Computed values

Task: estimate the r2SCAN + spin-orbit coupling + Boltzmann transport with a constant relaxation time result for Mo3Re2C in P4132, cubic (after r2SCAN structural relaxation) (remark: the same calculation in r2SCAN missed its lab check on Hall coefficients for a constant mean free path).
Answer: ordinary weak-field Hall coefficient at 295 K (negative if electron-like) 0.054 ×10⁻¹⁰ m³/C